| Compound | Space group | Theory | Bulk modulus B [GPa] |
|---|---|---|---|
| Ni2CaSi | Pmmn, no. 59 | PET-OMat-S (machine-learned potential) | 72 |
| Li4Au | I4/mmm, no. 139 | HSE06 | 24 |